First-principles data

We ran r2SCAN+rVV10 on a free-standing (011) film of 8 cation layers cut from polar orthorhombic (Pca21) ZrO2 (polar axis c, with 2 H2O taken up on each face per 38 Å² cell) (remark: this method missed its lab check; includes the effect of the field from its faces' net charge; the bare film is only metastable; it may have no barrier to the lower form; only metastable) and found that its energy change from the bare film (per H2O taken up, negative if favorable) is -1.706 eV.
We ran one-shot HSE06 on r2SCAN+rVV10 orbitals and geometries on an antipolar Pbca Hf$_{0.5}$Zr$_{0.5}$O$_2$ (100) slab in vacuum (6 cation layers) (indexing cell 10.0 × 5.2 × 5.1 Å, alternate-plane Hf/Zr order, substitution per face: 1 NH for O per 27 Å²) (remark: not checked against measurements; the bare film is only metastable) and found that its energy change from the bare film (per O replaced by NH, taking up NH3 and giving off H2O, negative if favorable) is 1.105 eV.